crystal; case; method; remark; result
amorphous indium zinc oxide with an atomic In:Zn ratio of 1:3; "Zn atom (neighbours O at 1.95, 1.98 and 1.99 Å; H at 1.64 Å; nearest metal Zn at 2.77 Å; 1.64 Å from the defect) at an O vacancy holding two H (charge 0; as two H on metals; the missing O was bonded to 1 In and 3 Zn; nearest metals Zn at 1.9 Å, Zn at 2.1 Å, Zn at 2.2 Å, In at 2.3 Å and Zn at 3.0 Å)"; HSE06 ΔSCF on r²SCAN geometries; "not checked against measurements; a learned potential made the glass"; XPS chemical shift ΔEb of the Zn 2p level relative to its mean in the defect-free film -0.04 eV
non-crystalline InGaZnO4; "nearest metal to an H on metal at an O vacancy holding one H (charge -1; with two electrons trapped on metals)"; LAK ΔSCF on r²SCAN geometries; "not checked against measurements; a learned potential made the glass; without the cell's charged background, about 0.2 eV higher per unit of positive charge; some sites may ionize in a larger cell; some sites include a lasting rearrangement of the glass; most sites are probably less stable than at charge +1"; "mean Zn 2p core-level binding-energy shift over 15 Zn sites (relative to the Zn mean in the defect-free film) 0.13 eV; lowest Zn 2p chemical shift from the mean zinc binding energy in the defect-free film (15 sites where the atom is zinc) -0.17 eV; ΔBE(Zn 2p) relative to the Zn mean in the defect-free film (max of 15 Zn sites) 0.53 eV; average Zn 2p BE shift for the 12 sites with 3 O and 1 H nearest neighbors (vs. the Zn mean in the defect-free film) 0.13 eV; average Zn 2p BE shift for the 3 sites with 4 O and 1 H nearest neighbors (vs. the Zn mean in the defect-free film) 0.10 eV"
a-In–Ga–Zn–O with cation ratio In:Ga:Zn = 1:3:6; "Zn atom (with a share of the trapped electrons; neighbours O at 1.97, 2.04 and 2.07 Å; nearest metal Zn at 2.50 Å; 3.55 Å from the defect) at interstitial H (charge -1; as a hydroxyl; nearest metals Ga at 2.3 Å, Zn at 2.4 Å, Zn at 2.5 Å, Zn at 2.6 Å and Zn at 2.6 Å)"; r²SCAN ΔSCF; "not checked against measurements; a learned potential made the glass; metals trap two of the electrons, and in HSE06 such forms are almost never as stable as charge +1; includes a lasting rearrangement of the glass; without the cell's charged background, about 0.2 eV higher per unit of positive charge"; XPS chemical shift ΔEb of the Zn 2p level relative to its mean in the defect-free film -0.08 eV
a-In–Ga–Zn–O with cation ratio In:Ga:Zn = 1:1:4; "Zn atom (neighbours O at 1.94, 1.98 and 2.01 Å; H at 1.62 Å; nearest metal Zn at 2.88 Å; 1.62 Å from the defect) at an O vacancy holding one H (charge -1; as H on metal; the missing O was bonded to 1 In and 3 Zn; nearest metals Zn at 1.6 Å, Zn at 1.8 Å, In at 2.0 Å, Zn at 2.1 Å and Zn at 3.5 Å)"; HSE06 ΔSCF on r²SCAN geometries; "not checked against measurements; a learned potential made the glass; it may ionize in a larger cell; metals trap two of the electrons, and in HSE06 such forms are almost never as stable as charge +1; without the cell's charged background, about 0.2 eV higher per unit of positive charge"; XPS chemical shift ΔEb of the Zn 2p level relative to its mean in the defect-free film -0.06 eV
a-In–Ga–Zn–O with cation ratio In:Ga:Zn = 1:2:1; "Zn atom (neighbours O at 1.93, 1.99, 2.05 and 2.08 Å; nearest metal Ga at 2.88 Å; 2.45 Å from the defect) at interstitial H (charge +1; as a hydroxyl; nearest metals Ga at 2.4 Å, Ga at 2.4 Å, Zn at 2.4 Å, Ga at 2.7 Å and Zn at 2.8 Å)"; HSE06 ΔSCF on r²SCAN geometries; "not checked against measurements; a learned potential made the glass; without the cell's charged background, about 0.2 eV higher per unit of positive charge"; XPS chemical shift ΔEb of the Zn 2p level relative to its mean in the defect-free film 0.27 eV
zinc oxide (ZnO); Ag(Zn) center, charge -1, atom: Zn with 4 O at 1.91 to 1.99 Å, 3.2 Å from the defect; r²SCAN ΔSCF; such values missed their lab check, which had only other elements; "Zn 2p core-level binding energy shift from the defect-free crystal -0.54 eV; initial-state Zn 2p binding-energy shift with respect to the pristine crystal -0.50 eV; final-state term of the Zn 2p CLS (referenced to the defect-free bulk) -0.04 eV"
amorphous Ga-Zn oxide (Ga:Zn = 1:5); "Zn atom (with a share of the trapped electrons; neighbours O at 1.93 and 1.98 Å; nearest metal Zn at 2.53 Å; 1.45 Å from the defect) at an O vacancy (charge 0; the missing O was bonded to 4 Zn; nearest metals Zn at 1.5 Å, Zn at 1.7 Å, Zn at 2.0 Å, Zn at 2.1 Å and Zn at 2.8 Å)"; LAK ΔSCF on r²SCAN geometries; "not checked against measurements; a learned potential made the glass"; XPS chemical shift ΔEb of the Zn 2p level relative to its mean in the defect-free film 0.63 eV
a-In–Ga–Zn–O with cation ratio In:Ga:Zn = 1:1:2; "Zn atom (neighbours O at 2.03, 2.08, 2.18 and 2.20 Å; H at 1.68 Å; nearest metal Zn at 2.94 Å; 1.68 Å from the defect) at interstitial H (charge -1; as H on metal; nearest metals Zn at 1.7 Å, In at 2.1 Å, Zn at 2.3 Å, Ga at 2.6 Å and In at 3.2 Å)"; HSE06 ΔSCF on r²SCAN geometries; "not checked against measurements; a learned potential made the glass; usually not the lowest form at this charge; without the cell's charged background, about 0.2 eV higher per unit of positive charge"; XPS chemical shift ΔEb of the Zn 2p level relative to its mean in the defect-free film -0.30 eV
amorphous indium zinc oxide with an atomic In:Zn ratio of 1:5; nearest metal to an H on metal at interstitial H (charge -1); LAK ΔSCF on r²SCAN geometries; "not checked against measurements; a learned potential made the glass; without the cell's charged background, about 0.2 eV higher per unit of positive charge; most sites probably have a lower form"; "mean Zn 2p core-level binding-energy shift over 8 Zn sites (relative to the Zn mean in the defect-free film) 0.13 eV; lowest Zn 2p chemical shift from the mean zinc binding energy in the defect-free film (8 sites where the atom is zinc) -0.44 eV; ΔBE(Zn 2p) relative to the Zn mean in the defect-free film (max of 8 Zn sites) 0.72 eV"
a-In–Ga–Zn–O with cation ratio In:Ga:Zn = 5:1:6; "Zn atom (neighbours O at 1.89, 1.91, 1.96 and 2.13 Å; nearest metal Zn at 2.74 Å; 2.26 Å from the defect) at interstitial H (charge +1; as a hydroxyl; nearest metals Zn at 2.2 Å, Zn at 2.3 Å, Zn at 2.4 Å, In at 2.8 Å and In at 2.9 Å)"; r²SCAN ΔSCF; "not checked against measurements; a learned potential made the glass; without the cell's charged background, about 0.2 eV higher per unit of positive charge"; XPS chemical shift ΔEb of the Zn 2p level relative to its mean in the defect-free film 0.15 eV
a-In–Ga–Zn–O with cation ratio In:Ga:Zn = 4:2:3; "Zn atom (neighbours O at 1.88, 1.96, 1.97 and 2.02 Å; nearest metal Zn at 2.98 Å; 2.59 Å from the defect) at interstitial H (charge +1; as a hydroxyl; nearest metals Zn at 2.4 Å, In at 2.5 Å, Zn at 2.6 Å, In at 2.7 Å and Ga at 3.0 Å)"; r²SCAN ΔSCF; "not checked against measurements; a learned potential made the glass; without the cell's charged background, about 0.2 eV higher per unit of positive charge"; XPS chemical shift ΔEb of the Zn 2p level relative to its mean in the defect-free film 0.44 eV
a-In–Ga–Zn–O with cation ratio In:Ga:Zn = 2:1:1; "Zn atom (neighbours O at 1.89, 1.90, 1.95 and 1.98 Å; nearest metal Zn at 2.70 Å; 2.35 Å from the defect) at an O vacancy (charge +2; the missing O was bonded to 2 In and 1 Zn; nearest metals In at 2.2 Å, Zn at 2.4 Å, In at 2.4 Å, In at 3.1 Å and Zn at 3.2 Å)"; r²SCAN ΔSCF; "not checked against measurements; a learned potential made the glass; without the cell's charged background, about 0.2 eV higher per unit of positive charge"; XPS chemical shift ΔEb of the Zn 2p level relative to its mean in the defect-free film 0.13 eV
a-In–Ga–Zn–O with cation ratio In:Ga:Zn = 3:1:2; "Zn atom (neighbours O at 1.94, 2.04, 2.16 and 2.21 Å; H at 1.66 Å; nearest metal Zn at 2.90 Å; 1.66 Å from the defect) at interstitial H (charge -1; as H on metal; nearest metals Zn at 1.7 Å, In at 2.0 Å, Ga at 2.9 Å, Zn at 2.9 Å and Zn at 3.2 Å)"; HSE06 ΔSCF on r²SCAN geometries; "not checked against measurements; a learned potential made the glass; usually not the lowest form at this charge; without the cell's charged background, about 0.2 eV higher per unit of positive charge"; XPS chemical shift ΔEb of the Zn 2p level relative to its mean in the defect-free film 0.21 eV
amorphous gallium zinc oxide with an atomic Ga:Zn ratio of 1:1; "Zn atom (neighbours O at 1.96, 2.04 and 2.35 Å; H at 1.60 Å; nearest metal Ga at 2.64 Å; 1.6 Å from the defect) at an O vacancy holding one H (charge -1; as H on metal; the missing O was bonded to 1 Ga and 3 Zn; nearest metals Ga at 1.5 Å, Zn at 1.7 Å, Zn at 1.8 Å, Zn at 2.0 Å and Ga at 3.3 Å)"; r²SCAN ΔSCF; "not checked against measurements; a learned potential made the glass; metals trap two of the electrons, and in HSE06 such forms are almost never as stable as charge +1; without the cell's charged background, about 0.2 eV higher per unit of positive charge"; XPS chemical shift ΔEb of the Zn 2p level relative to its mean in the defect-free film 0.55 eV
amorphous indium zinc oxide with an atomic In:Zn ratio of 5:1; random atom, without defects; r²SCAN ΔSCF; "not checked against measurements; a learned potential made the glass"; "Zn 2p chemical shift with respect to the average Zn 2p binding energy in the defect-free film, lowest of 4 sites -0.31 eV; ΔBE(Zn 2p) relative to the Zn mean in the defect-free film (max of 4 sites) 0.20 eV; Zn 2p ΔBE spread (1σ over 4 sites) 0.23 eV"